- B3 aluminum arsenide, Al-site B: DFT-HSE06 distance from the B atom to its nearest neighbour, As (charge 0) 2.19 Å, displacement of the B atom from the lattice site (charge 0) 0.02 Å